Calculated properties

At the r2SCAN+rVV10 level, the (21-30) facet of cesium magnesium triiodide (CsMgI3) in P63/mmc (remark: perhaps lowered by a distortion) shows a surface energy of 0.19 J/m^2.
At the r2SCAN level, the (01-13) facet of cobalt nickel beryllium germanide (Co3Ni2BeGe3) in P3m1 shows a surface energy of 1.08 J/m^2.
According to r2SCAN, the (100) facet of copper hafnium oxide (Cu2HfO3) in Cm has a surface energy of 0.84 J/m^2.
At the r2SCAN level, the (111) facet of ZrSi2-type LuGe2 shows a surface energy of 0.88 J/m^2.
According to r2SCAN, the (111) facet of ZrTl2 intermetallic in P4/mmm has a surface energy of 0.84 J/m^2.
At the r2SCAN level, the (331) surface of spinel CdGa2O4 in Fd-3m (remark: may be polar) shows a surface energy of 1.41 J/m^2.
At the r2SCAN level, the (0001) facet of lanthanum neodymium oxide (La2NdO4) in P3m1 shows a surface energy of 0.12 J/m^2.
At the r2SCAN level, the (10-13) facet of calcium monoselenide (CaSe) in P63/mmc shows a surface energy of 0.74 J/m^2.
At the r2SCAN level, the (001) surface of AgCuAl2Se4 in I-42m shows a surface energy of 0.34 J/m^2.
According to r2SCAN, the (201) surface of Hf2ZrTa2Fe2Os5Ir3Al5 in C2 (no spin) has a surface energy of 2.80 J/m^2.
At the r2SCAN level, the (100) facet of Zr2Sn intermetallic in Pnma shows a surface energy of 1.68 J/m^2.
According to r2SCAN, the (101) facet of KBa4LaIn4O12 in Cmmm has a surface energy of 0.87 J/m^2.
At the r2SCAN level, the (210) surface of PdPt3Pb4 in P21/m shows a surface energy of 0.73 J/m^2.
At the r2SCAN+rVV10 level, the (001) facet of actinium niobium oxide (AcNbO4) in I41/a shows a surface energy of 0.92 J/m^2.
According to r2SCAN, the (101) facet of dititanium carbide (Ti2C) in I41/amd has a surface energy of 2.31 J/m^2.
At the r2SCAN level, the (20-1) surface of Y2GeSi in P21/m shows a surface energy of 1.28 J/m^2.
At the r2SCAN level, the (110) facet of AuAl intermetallic in P4/nmm shows a surface energy of 0.49 J/m^2.
According to r2SCAN, the (01-15) surface of Sc2HfTaRu4 in R-3m has a surface energy of 2.65 J/m^2.
At the r2SCAN level, the (010) surface of Pb15RhS32 in P1 shows a surface energy of 0.33 J/m^2.
At the r2SCAN+rVV10 level, the (111) facet of lead cadmium iodide (PbCdI4) in P21/c shows a surface energy of 0.21 J/m^2.
At the r2SCAN level, the (10-10) facet of 2H delafossite silver aluminium oxide shows a surface energy of 1.04 J/m^2.
At the r2SCAN level, the (10-10) facet of B6O3N4 in P31m shows a surface energy of 2.63 J/m^2.
At the r2SCAN level, the (1-10) facet of ordered NiGe0.125Si0.875 in P-1 (spin-restricted) shows a surface energy of 1.79 J/m^2.
According to r2SCAN, the (010) facet of ZrPb intermetallic in Cmcm has a surface energy of 0.66 J/m^2.